Simulation summary

reaction 3 Mo(C6H6)2(g) + 1/2 Si2H6(g) → Mo3Si(s) + 6 C6H6(g) + 3/2 H2(g) by ωB97M(2) with measured sublimation enthalpies and rev-vdW-DF2's formation energy of the solid (remark: the same calculation in ωB97M-V missed its lab check) → reaction enthalpy ΔH at T = 298 K -5.37 eV
reaction Ru(cod)(CO)3(g) + 2 chd(g) → Ru(s) + 10/3 C6H6(g) + 3 CO(g) + 4 H2(g), chd: 1,3-cyclohexadiene, cod: 1,5-cyclooctadiene by ωB97M-V with measured sublimation enthalpies (remark: this method missed its lab check) → reaction enthalpy ΔH at T = 298 K 0.68 eV
reaction WOF4(g) + 5 SiH2I2(g) → WSi2(s) + 2 SiF2(g) + SiO(g) + 10 HI(g) by ωB97M-V with measured sublimation enthalpies and rev-vdW-DF2's formation energy of the solid (remark: this method missed its lab check) → reaction enthalpy ΔH at T = 298 K 5.17 eV
reaction Rh(acac)3(g) + 24 N2O(g) → Rh(s) + 15 CO2(g) + 21/2 H2(g) + 24 N2(g), acac: acetylacetonate by ωB97M-V with measured sublimation enthalpies (remark: this method missed its lab check) → reaction enthalpy ΔH at T = 298 K -70.87 eV
reaction Cu(acac)2(g) + 2 [AlCl3]2(g) + 4 H2(g) → CuAl2(s) + 2 Al(acac)Cl2(g) + 8 HCl(g), acac: acetylacetonate by ωB97M-V with measured sublimation enthalpies and rev-vdW-DF2's formation energy of the solid (remark: this method missed its lab check) → reaction enthalpy ΔH at T = 298 K 4.90 eV
molybdenum film growth reaction MoO$_2$Cl$_2$(g) + 3 H$_2$(g) → Mo(s) + 2 HCl(g) + 2 H$_2$O(g) by ωB97M(2) with measured sublimation enthalpies (remark: the same calculation in ωB97M-V missed its lab check) → reaction enthalpy ΔH at T = 298 K -0.21 eV
iridium film growth reaction IrF$_6$(g) + 3 HCOOH(g) → Ir(s) + 3 CO$_2$(g) + 6 HF(g) by ωB97M-V with measured sublimation enthalpies (remark: this method missed its lab check) → reaction enthalpy ΔH at T = 298 K -7.71 eV
the reaction Mo((CH3)3CN)2(N(CH3)2)2(g) + 4 SiH3Cl(g) → MoSi2(s) + 2 CH3C(CH2)CH3(g) + 2 CH3NCH2(g) + 2 SiCl2(g) + 8 H2(g) + N2(g) by ωB97M-V with measured sublimation enthalpies and rev-vdW-DF2's formation energy of the solid (remark: this method missed its lab check) → reaction enthalpy ΔH at T = 298 K 2.71 eV
reaction Ti(N(CH3)2)2Cl2(g) + 3 SiH2Cl2(g) → TiSi2(s) + 2 CH3NCH2(g) + SiCl2(g) + H2(g) + 6 HCl(g) by ωB97M-V with measured sublimation enthalpies and rev-vdW-DF2's formation energy of the solid (remark: this method missed its lab check) → reaction enthalpy ΔH at T = 298 K 7.67 eV
reaction Ni(iPr-amd)2(g) + 2 SiH3N(CH3)2(g) → NiSi2(s) + 2 CH3CH(CH3)NC(CH3)NC(CH3)CH3(g) + 2 CH3NCH2(g) + 5 H2(g), iPr-amd: N,N'-diisopropylacetamidinate by ωB97M(2) with measured sublimation enthalpies and rev-vdW-DF2's formation energy of the solid (remark: the same calculation in ωB97M-V missed its lab check) → reaction enthalpy ΔH at T = 298 K 2.31 eV
the reaction Ir(acac)3(g) + Al(CH3)3(g) → IrAl(s) + 6 C2H4(g) + 6 CO(g) + 3 H2(g), acac: acetylacetonate by ωB97M(2) with measured sublimation enthalpies and rev-vdW-DF2's formation energy of the solid (remark: the same calculation in ωB97M-V missed its lab check) → reaction enthalpy ΔH at T = 298 K 7.11 eV
the reaction Co(CO)3(NO)(g) + 3 SiH3Cl(g) → CoSi2(s) + SiHCl3(g) + 3 CO(g) + 4 H2(g) + NO(g) by ωB97M(2) with measured sublimation enthalpies and rev-vdW-DF2's formation energy of the solid (remark: the same calculation in ωB97M-V missed its lab check) → reaction enthalpy ΔH at T = 298 K 2.34 eV
formation of solid NiSi from gaseous Ni(PF$_3$)$_4$ and SiH$_4$ with release of 4 PF$_3$(g) and 2 H$_2$(g) by ωB97M(2) with measured sublimation enthalpies and rev-vdW-DF2's formation energy of the solid (remark: the same calculation in ωB97M-V missed its lab check) → reaction enthalpy ΔH at T = 298 K 2.54 eV